Computed values

crystal	symmetry	case	theory	result
In6GaP4As3	P1, no. 1	neutral indium vacancy (site 1 of 6), 28-atom host supercell, chemical potentials taken from the elemental phases	DFT-r2SCAN	E_f 3.8 eV
AgTeO3	P21/m	Br substituting for Te (6-fold site), 1 in 8	DFT-r2SCAN	net spin magnetic moment per cell 1 μB; maximum atom-resolved spin moment 0.360 μB